DFT results

Compound, Symmetry, Theory, Mean distance from the Mo site to its 4 nearest neighbours [Å]
Mo2Ta2C3, C2/m, r²SCAN, 2.143
Sc2MoC2, C2/c, r²SCAN, 2.085